Simulation summary

LAK gives calcium bismuth titanium oxide (CaBi2TiO6) in R3, rhombohedral (remark: doubtful) an electron effective mass m* of 1.82 m_e.
DFT (r2SCAN) gives Bi2TeO6 in Aea2, orthorhombic an electron effective mass m* of 0.49 m_e.
hybrid DFT (HSE06) predicts that lithium silver indium selenide (LiAgIn2Se4) in I-4, tetragonal ((100) plane strained biaxially by +2%) has an electron effective mass m* of 0.17 m_e.
mBEEF predicts that Bi2AlS4Cl in C2/m, monoclinic (pressurized to 1.5 GPa) has an electron effective mass m* of 0.43 m_e.
DFT-PBEsol predicts that RbSbSeTe in R3m, rhombohedral has an electron effective mass m* of 0.14 m_e.
rVV10 gives C8H10INO in P-1 an electron effective mass m* of 3.12 m_e.
TASK predicts that Pb2CdZnO2S2 in P3m1 (remark: doubtful) has an electron effective mass m* of 0.41 m_e.
hybrid DFT (HSE06) predicts that strontium lead tungsten selenide (SrPbW2Se8) in I-4, tetragonal (remark: doubtful: two programs disagree under PBEsol) has an electron effective mass m* of 1.44 m_e.
BEEF-vdW predicts that C6H2B2Cl2Se4 in P-1, triclinic ((001) plane strained biaxially by -2%) has an electron effective mass m* of 1.18 m_e.
DFT (LDA) predicts that K3AuGe4 in Pmmn has an electron effective mass m* of 0.58 m_e.
DFT (LDA) gives tetragonal zircon BiVO4 in I41/amd an electron effective mass m* of 1.15 m_e.
r²SCAN+D3(BJ) gives indium niobium fluoride (InNbF8) in Amm2, orthorhombic an electron effective mass m* of 0.88 m_e.
DFT (LDA) gives matlockite-type bismuth(III) oxybromide (-4.5% biaxial (001) strain at constant perpendicular cell length) an electron effective mass m* of 0.38 m_e.
DFT (r2SCAN) gives ZnAl4P4S in R3m, rhombohedral an electron effective mass m* of 0.35 m_e.
DFT-PBEsol gives Li2C2N2TeSe in P3m1 an electron effective mass m* of 1.25 m_e.
rVV10 predicts that C4H5BrClN3 in P-1 (+1.5% biaxial strain in the (001) plane) (remark: doubtful) has an electron effective mass m* of 3.76 m_e.